Calculated properties

Task: estimate the rSCAN result for ScGaN2 (P3m1) (remark: doubtful: it includes the strain energy of another functional's geometry).
Answer: heat of formation -1.2 eV atom⁻¹

Task: estimate the PBE+D3(BJ) result for Re2S3Te (Imm2).
Answer: heat of formation -0.3 eV atom⁻¹

Task: estimate the PW91 result for Ga8P5Bi2Sb (R3m).
Answer: heat of formation -0.2 eV atom⁻¹

Task: estimate the PBE result for Hf2GaAl (Cmmm).
Answer: heat of formation -0.4 eV atom⁻¹

Task: estimate the PBE result for Nd2S2Te (P-3m1).
Answer: heat of formation -1.9 eV atom⁻¹

Task: estimate the PBE result for PtCoAl (P3m1).
Answer: heat of formation -0.3 eV atom⁻¹

Task: estimate the PBEsol result for LuTeF (R-3m).
Answer: heat of formation -2.4 eV atom⁻¹

Task: estimate the PBE+U result for RbBe3NiF9 (P-6c2).
Answer: heat of formation -3.3 eV atom⁻¹

Task: estimate the optB88-vdW result for Al4P3As (Amm2).
Answer: heat of formation -0.7 eV atom⁻¹

Q: What does optB88-vdW give for AuAlTe2 (P-3m1)?
A: The heat of formation is -0.1 eV atom⁻¹.

Q: What does SevenNet-l3i5 (machine-learned potential) give for In2SbBi (P-4m2)?
A: The heat of formation is 0.0 eV atom⁻¹.

Task: estimate the r2SCAN result for B82 Ni2In.
Answer: heat of formation 0.0 eV atom⁻¹

Q: What does SCAN give for NbPt2Te6 (C2/m) (remark: doubtful: it includes the strain energy of another functional's geometry)?
A: The heat of formation is -0.4 eV atom⁻¹.

Q: What does optB86b-vdW give for NaFeO2 (P41212) (started as P41212) (remark: not the ground state; doubtful: it includes the strain energy of another functional's geometry)?
A: The heat of formation is -1.5 eV atom⁻¹.
In the lab, Na2Fe2O4 (phase not stated) shows a formation enthalpy of -1330.5 kJ/mol (298 K).

Task: estimate the PBE result for cubic lead hafnate (Pmmm prior to relaxation).
Answer: heat of formation -2.5 eV atom⁻¹

Task: estimate the SevenNet-0 (machine-learned potential) result for AuAgIn (P63/mmc).
Answer: heat of formation 0.0 eV atom⁻¹